First-principles data

Crystal	Symmetry	Case	Method	Remark	net μ$_{spin}$ per cell [Bohr magnetons]	max. atomic spin moment m$_s$ [Bohr magnetons]
AlInO$_3$	R32, rhombohedral	substitutional nitrogen on the oxygen site (next to 2 Al and 2 In), on 1 of 24 sublattice sites	DFT-PBEsol	-	0.999	0.461
ordered Ge$_{0.25}$Si$_{0.75}$O$_2$	C2, monoclinic	neutral silicon vacancy defect (site 2 of 2), calculated in a cell of 24 atoms	PBE+D3	-	4	0.914
ordered MoSSe$_{0.5}$Te$_{0.5}$	P3m1, trigonal	substitutional phosphorus on the tellurium site, on 1 of 4 sublattice sites	DFT-HSE06	doubtful	0.500	0.061
ilmenite magnesium metastannate	-	substitutional copper on the magnesium site, on 1 of 8 sublattice sites	DFT-r2SCAN	-	1	0.685
Al$_5$InN$_6$	Cm, monoclinic	neutral nitrogen vacancy defect (site 5 of 6), calculated in a cell of 24 atoms	DFT-PBEsol	doubtful	0.312	0.027
ordered Sn$_{0.5}$Si$_{0.5}$O$_2$	Cmmm, orthorhombic	neutral tin vacancy defect, in-plane biaxial strain of +2%, (001)-oriented ({001} in the tetragonal setting), supercell size 24 atoms	DFT (LDA)	doubtful: the moment doesn't fit the electron count, so bands are partly filled on this k-mesh	2.566	0.692
ordered KO$_3$Br$_{0.5}$Cl$_{0.5}$	R3m, rhombohedral	substitutional selenium on the chlorine site, on 1 of 4 sublattice sites	DFT (LDA)	-	1	0.264
ordered In$_{0.5}$Ga$_{0.5}$S$_{0.5}$Se$_{0.5}$	R3m, rhombohedral	neutral indium vacancy defect, calculated in a cell of 28 atoms	PBE+D3(BJ)	doubtful: the moment doesn't fit the electron count, so bands are partly filled on this k-mesh	0.778	0.095